Calculated properties

DFT-PBEsol gives InScO3 in P63/mmc (+0.75% biaxial strain in the (0001) plane) a strain normal to the (0001) plane of -0.564 %.

DFT-PBEsol gives Si3CGe2 in P3m1 (-3% biaxial strain in the (0001) plane) a strain normal to the (0001) plane of 1.572 %.

DFT-PBE gives RuCo3Si4 in R3 (+1.5% biaxial strain in the (0001) plane) a strain normal to the (0001) plane of -1.164 %.

DFT-PBEsol gives Li2HfMoO6 in R3, No. 146 (+1.6% (0001) biaxial strain) a strain normal to the (0001) plane of -0.286 %.